{"formula": "MoI3 on (110)-oriented tetragonal MoSi2 with a mixed Mo/Si terminating layer", "xc": "detailed balance with unit sticking on r2SCAN+rVV10//rev-vdW-DF2", "remark": "the same calculation in rev-vdW-DF2 missed its lab check on binding energies", "log10 of the thermal desorption rate constant k_des in s⁻¹ at 200 °C": -39.6, "log10 of the thermal desorption rate constant k_des in s⁻¹ at 300 °C": -29.4, "log10 of the thermal desorption rate constant k_des in s⁻¹ at 400 °C": -22.3}
{"formula": "cyclo[CH2CH2CH2CH2CH2CH2CH2CH2] surface species on rhodium (111)", "xc": "detailed balance with unit sticking on optB88-vdW//rev-vdW-DF2", "remark": "the same calculation in rev-vdW-DF2 missed its lab check on binding energies", "log10 of the thermal desorption rate constant k_des in s⁻¹ at 200 °C": 6.0, "log10 of the thermal desorption rate constant k_des in s⁻¹ at 300 °C": 7.8, "log10 of the thermal desorption rate constant k_des in s⁻¹ at 400 °C": 9.1}
{"formula": "cyclo[C(CCH2)CHCHCHCH] ring on Ni-terminated Ni2Si(100), δ phase, axes ordered b < a < c", "xc": "detailed balance with unit sticking on r2SCAN+rVV10//rev-vdW-DF2", "remark": "the same calculation in rev-vdW-DF2 missed its lab check on binding energies", "log10 of the thermal desorption rate constant k_des in s⁻¹ at 200 °C": -15.9, "log10 of the thermal desorption rate constant k_des in s⁻¹ at 300 °C": -9.8, "log10 of the thermal desorption rate constant k_des in s⁻¹ at 400 °C": -5.6}
{"formula": "surface-bound cyclo[CH2CH2CH2CH2CH2] on the Si-terminated RhSi(011) slab (MnP-type bulk cell with b < a < c)", "xc": "detailed balance with unit sticking on r2SCAN+rVV10//rev-vdW-DF2", "remark": "the same calculation in rev-vdW-DF2 missed its lab check on binding energies", "log10 of the thermal desorption rate constant k_des in s⁻¹ at 200 °C": 10.5, "log10 of the thermal desorption rate constant k_des in s⁻¹ at 300 °C": 11.4, "log10 of the thermal desorption rate constant k_des in s⁻¹ at 400 °C": 12.0}
{"formula": "HN(CH3)2 adsorbed on Si-terminated Mo5Si3(110)", "xc": "detailed balance with unit sticking on r2SCAN+rVV10//rev-vdW-DF2", "remark": "the same calculation in rev-vdW-DF2 missed its lab check on binding energies", "log10 of the thermal desorption rate constant k_des in s⁻¹ at 200 °C": 5.7, "log10 of the thermal desorption rate constant k_des in s⁻¹ at 300 °C": 7.7, "log10 of the thermal desorption rate constant k_des in s⁻¹ at 400 °C": 9.0}
{"formula": "O2 adsorbed on Al/Rh-terminated RhAl(110)", "xc": "detailed balance with unit sticking on optB88-vdW//rev-vdW-DF2", "remark": "the same calculation in rev-vdW-DF2 missed its lab check on binding energies; some starts fell apart, so it may be short-lived", "log10 of the thermal desorption rate constant k_des in s⁻¹ at 200 °C": -0.6, "log10 of the thermal desorption rate constant k_des in s⁻¹ at 300 °C": 2.4, "log10 of the thermal desorption rate constant k_des in s⁻¹ at 400 °C": 4.4}
{"formula": "SiH3Cl/t-WSi2(112) (Si-terminated)", "xc": "detailed balance with unit sticking on rev-vdW-DF2", "remark": "this method missed its lab check on binding energies", "log10 of the thermal desorption rate constant k_des in s⁻¹ at 200 °C": 11.9, "log10 of the thermal desorption rate constant k_des in s⁻¹ at 300 °C": 12.3, "log10 of the thermal desorption rate constant k_des in s⁻¹ at 400 °C": 12.6}
{"formula": "HCl adsorbed on Ti5Si3(0001) exposing both Si and Ti atoms", "xc": "detailed balance with unit sticking on optB88-vdW//rev-vdW-DF2", "remark": "the same calculation in rev-vdW-DF2 missed its lab check on binding energies; the program warned about an electronic state", "log10 of the thermal desorption rate constant k_des in s⁻¹ at 200 °C": 9.6, "log10 of the thermal desorption rate constant k_des in s⁻¹ at 300 °C": 10.4, "log10 of the thermal desorption rate constant k_des in s⁻¹ at 400 °C": 10.9}